formula, space group, functional, lowest optical phonon at the zone centre (negative if imaginary) [cm⁻¹]
GaAl2Sb3, I-4m2, DFT-r2SCAN, 63.08